At the r²SCAN, of the electrons alone, at long wavelengths level, BaPbSi2O6 (space group Cmcm) shows a double refraction of 0.075 and an optical index n of 1.787. According to r2SCAN meta-GGA, Li8Mg (space group R-3) has a net magnetization of 0.00 μ_B/atom. According to r2SCAN meta-GGA, the LaCu4Al (100) surface (space group Cmmm) has a surface energy per unit area of 1.40 J/m^2. According to Boltzmann equation in PBEsol, Mg3NiO4 (space group Pm-3m) (temperature: 300) has a mean relative phonon linewidth at 300 K (BTE, PBEsol) of 0.82 % and a coherence fraction κ_C/κ_L at 300 K (PBEsol, BTE) of 1.48 %.